{"formula": "bare Si(100) in the p(2×2) buckled-dimer reconstruction", "case": "surface Si atom (bonded to 3 Si, and to O of the adsorbate; 0.4 Å below the adsorbate-free surface's top heavy atom) beside intact adsorbed hexafluoroacetylacetone (enol), surface coverage 0.85 nm⁻²", "xc": "r²SCAN+rVV10", "shortest bond length Si-Si [Å]": 2.35, "longest bond length Si-Si [Å]": 2.37, "bond length Si-O (to the adsorbate) [Å]": 1.70}
{"formula": "an adlayer of atomic O on N-terminated ε-TaN(10-11)", "case": "1.12 nm² cell", "xc": "rev-vdW-DF2", "remark": "not checked against measurements; the surface itself rearranges; lies above a mixture of thinner and denser layers in rev-vdW-DF2; may be far too high, as forms that rebuild the surface were set aside", "mean formation energy per adsorbate (13.4 per nm², against O2(g)) [eV]": -3.25}
{"formula": "the reaction SiH2F2* → SiHF2* + H* on Mo(111)", "xc": "harmonic transition-state theory on RPBE//rev-vdW-DF2", "remark": "it probably has a faster way to split", "log10 of the forward rate constant in s⁻¹ (200 °C)": 12.4, "log10 of the forward rate constant in s⁻¹ (300 °C)": 12.6, "log10 of the forward rate constant in s⁻¹ (400 °C)": 12.7, "log10 of the backward rate constant in s⁻¹ (300 °C, per site at unit coverages)": 3.8, "log10 of the reaction probability per collision from the gas (300 °C)": 0.0}
{"formula": "interstitial O in amorphous InGaZnO4 (cooling rate of 3 × 10¹² K/s)", "case": "at a site where it rests at charge 0 as a peroxide ion, with O bonded to Ga at 1.98 Å, In at 2.39 Å, In at 2.48 Å, and O bonded to Zn at 2.09 Å, Zn at 2.12 Å, Ga at 2.13 Å", "xc": "DD-PBE0", "remark": "a learned potential made the glass; not checked against measurements, and a related check on crystals missed; a single hole may be bound too weakly; one site in one model; includes a lasting rearrangement of the glass", "transition level below conduction band (-1/-2) [eV]": 1.63, "transition level above valence band (-1/-2) [eV]": 1.96}
{"formula": "a-InGaO (In:Ga = 1:2)", "case": "O atom (bonded to 2 In and 2 Ga at 1.92 to 2.40 Å), defect-free quenched configuration #2", "xc": "r²SCAN with semicore states", "remark": "such values missed their lab check; a learned potential made the glass", "quadrupole coupling C_Q of ¹⁷O [MHz]": 1.77}
{"formula": "Si3N4 in the amorphous state", "case": "reaction Si-N + HF → Si-F + H-N of one molecule with one Si-N bond, reaction product for a single bond of length 1.66 Å selected for low TS energy, target Si bound to 4 N, departing N bound to 3 Si at 113° and 121° from the bond", "xc": "r²SCAN+rVV10", "remark": "a learned potential made the glass; the attacked bond doesn't fully break", "distance from the attacked Si to the leaving N [Å]": 1.77, "distance from the attacked Si to the molecule's F [Å]": 1.62, "distance from the molecule's F to the transferred H [Å]": 2.19, "distance from the leaving N to the transferred H [Å]": 1.04}
{"formula": "the gas-phase ion-pair formation e⁻ + Mo(C2H4)(CO) → Mo(CO)⁻ + C2H4⁺ + e⁻", "xc": "CCSD(T)//ωB97X-D3(BJ)", "remark": "not checked against measurements; a ground state's spin is unsure", "thermochemical threshold energy at 0 K [eV]": 10.97}
{"formula": "a-InZnO (In:Zn = 1:1)", "case": "O atom (bonded to 3 In and 1 Zn; to 4 In without the defect; 2.44 Å from the defect) at an O vacancy holding two H (charge 0; as two H on metals; the missing O was bonded to 4 In; nearest metals In at 2.1 Å, In at 2.1 Å, In at 2.3 Å, In at 2.5 Å and In at 3.5 Å)", "xc": "HSE06 on r²SCAN geometries", "remark": "such values missed their lab check; a learned potential made the glass; includes a lasting rearrangement of the glass", "quadrupole coupling C_Q of ¹⁷O [MHz]": 2.72}
{"formula": "alpha-quartz silicon dioxide", "case": "vacancy–Zr defect pair (V_O–Zr_Si), +1 charge state, S = 1/2, symmetry close to C1", "xc": "r²SCAN on HSE06 geometries", "remark": "this charge is never the stable one", "net spin on all the O atoms [electrons]": 0.27, "net spin on all the Si atoms [electrons]": 0.45, "net spin on all the Zr atoms [electrons]": 0.28}
{"formula": "H loss from cyclo[C(CH2)CHCHCHCH]* to the surface, giving cyclo[C(CH)CHCHCHCH]* + H*, on Ru(0001)", "xc": "RPBE//rev-vdW-DF2", "activation barrier from the adsorbed reactant [eV]": 0.84, "energy of the transition state relative to the gas-phase reactant [eV]": -1.20}
{"formula": "gaseous B(tBu)3", "xc": "PBE0-D3(BJ)", "B-C distance (centre to ligand) [Å]": 1.625, "intrinsic atomic orbital charge on the central B [e]": 0.33, "Bader charge on the central B [e]": 1.87}
{"formula": "SiMe3Cl adsorbed on bare Co(0001)", "case": "coverage 1.19 per nm², reacted: split into SiC2H6 (on Co), CH3 (on Co) and Cl (on Co), 1 Si-C and 1 Si-Cl bonds opened", "xc": "vdW-DF2", "remark": "the same calculation in r2SCAN+rVV10 missed its lab check; other products may be lower", "reactive adsorption energy from the gas (negative if exothermic) [eV]": -0.07}